First-principles data

Calculations on zirconium at the dysprosium position (Zr_Dy) in C-type Dy2O3 (substitutional site 8a, coordination number 6 with O ligands, mean bond length at the site 2.28 Å) with r2SCAN with HSE06 band edges + a polaron self-interaction correction (remark: such peaks were too low in GaN; this method missed its lab check on levels) yield an emission peak if radiative (hole capture at charge 0) of 3.48 eV. With r2SCAN+SOC, we obtain for LaIrSi (P213) (r2SCAN-relaxed structure) a mean Fermi velocity of 3.91 ×10⁵ m/s. Calculations on Mo4 adsorbed on the fluorinated α-Al2O3(0001) surface with 15.3 bridging F atoms per nm² (most stable isomer not lying flat on the surface) with r2SCAN+rVV10 yield a shortest Mo-Mo distance within the cluster of 2.08 Å, a shortest distance to a surface F atom of 2.65 Å, a net Bader charge on the cluster of 0.11 e, a net Hirshfeld spin moment on the cluster of 0.0 μB and an adhesion energy against the free cluster frozen in this shape (positive if bound) of 0.54 eV. Calculations on the reaction CH3N* → CH2N* + H* on Al-terminated RuAl(100) with rev-vdW-DF2 (remark: not checked against measurements) yield a reaction energy (each species adsorbed separately) of 0.30 eV. With r2SCAN-D4//ωB97X-D3(BJ), we obtain for the gas-phase dissociation GaMe(OSiMe3) → GaMe + OSiMe3 (remark: not checked against measurements) a bond dissociation energy at 0 K of 3.15 eV. Calculations on one Cl2 molecule in hydrogenated amorphous SiCN with 21 atomic percent hydrogen (simulated as Si46N32C26H28) (guest stationary in the most stable position of one cell, its centre 1.57 Å from the nearest atom of the empty glass, nearest guest–host pair Cl–N at 2.03 Å) with r2SCAN+rVV10 (remark: the glass is a bond-switching model; for the intact gas, which may also react with the glass; the gas is partly an ion, which semilocal DFT favours) yield a Bader charge of the molecule of -0.47 e, a bond length in the molecule of 2.203 Å, a largest displacement of an atom of the glass of 0.68 Å and a strain energy of the glass of 1.44 eV. Calculations on Ru(10-10) with one Ru atom 3.0 Å below the surface replaced by As with rev-vdW-DF2 yield a height of As above the clean surface's top atoms of -3.07 Å, a displacement of As from the lattice site of 0.06 Å, a distance from As to the nearest Ru of 2.65 Å, a Bader charge of As of 0.00 e and a largest displacement of a host atom of 0.04 Å. Calculations on Ge-doped rocksalt Zn0.67Mg0.33O with Ge on 2.08% of cation sites and charge-compensating cation vacancies on 2.08% (fully relaxed Zn30Mg16GeO48 supercell, one special quasi-random structure) with HSE06 on r2SCAN+rVV10 geometries (remark: not checked against measurements) yield a highest filled level relative to the wurtzite phase's (aligned at the anions) of 0.04 eV and a lowest empty level relative to the wurtzite phase's (aligned at the anions) of 0.62 eV.